Calculated properties

H$_{2}$MnFeO$_{4}$ [#26]
functional: WC
magnetic moment: 0.1 μ_B/atom

ScTaO4 [P21]
functional: DFT-PBE
minimum distance from O to its nearest neighbors: 1.958 Å
distance from oxygen to the furthest atom in its first coordination sphere: 2.237 Å

Cs2Na2Sb2O5 [Cm]
functional: HSE06@PBE
calculated energy gap: 3.7 eV

InGaS$_{2}$ [#187], -3% [0001] uniaxial strain
functional: PBE+D3(BJ)
remark: doubtful
static relative permittivity: 10

2H-tungsten diselenide, -1.5% (0001) biaxial strain
functional: PBE+D3(BJ)
strain energy: 6.864 meV atom⁻¹
half-trace of the in-plane stress tensor (compression negative): -3.715 GPa

HfZrO4 [Cmmm]
functional: WC
calculated energy gap: 3.6 eV

CaTiO$_{2}$S [#156]
functional: DFT-PBE
ρ: 3.547 g cm⁻³
⟨d$_{NN}$⟩: 2.135 Å
cell parameter a: 3.594 Å
unit cell dimension c: 6.362 Å
average nearest-neighbor distance at the 9-coordinate S site: 2.785 Å

V$_{6}$Cu$_{2}$CO [#123]
functional: revTPSS
density of states within about 0.2 eV of the Fermi energy: 1.011 states/eV per atom

Y$_{2}$Sc$_{4}$InN$_{7}$ [#107]
functional: DFT (r2SCAN)
calculated energy gap: 0.5 eV

TiTaRu$_{2}$Si$_{4}$ [#10], in the TiTaNi$_{2}$Si$_{4}$ lattice
functional: DFT-PBE
density of states within about 0.2 eV of the Fermi energy: 0.637 states/eV per atom

Mo$_{2}$S$_{3}$Se [#156], -3% (0001) biaxial strain
functional: DFT (LDA)
calculated E$_{g}$^dir: 1.652 eV

Ru2CuNi [P2/m], at 5 GPa
functional: DFT (LDA)
density of states within about 0.2 eV of the Fermi energy: 1.189 states/eV per atom
Fermi-surface average of v$_{F}$: 3.528 10⁵ m/s

InAlNSb [#156], -2% [0001] uniaxial strain
functional: r2SCAN+SOC
remark: doubtful
strain energy: 3.650 meV atom⁻¹

TiPtSi [#62], -1.2% (100) biaxial strain
functional: DFT (r2SCAN)
strain energy: 5.201 meV atom⁻¹
half-trace of the in-plane stress tensor (compression negative): -4.658 GPa

CsBa [C2/m], +1% uniaxial strain along [010], other dimensions held
functional: DFT-PBEsol
⟨d$_{NN}$⟩: 4.488 Å
minimum distance from Cs to its nearest neighbors: 4.401 Å
distance from cesium to the furthest atom in its first coordination sphere: 5.197 Å

AlBN$_{2}$ [#26], +2% [100] uniaxial strain
functional: DFT-PBEsol
strain energy: 4.303 meV atom⁻¹
uniaxial tensile stress (negative in compression): 8.599 GPa